Hf4Zr4C3N5 [P1], neutral vacancy on the hafnium sublattice (site 4 of 4), vs. pure elements, 32 atoms/cell by GGA-PBEsol -> ΔEf 5.8 eV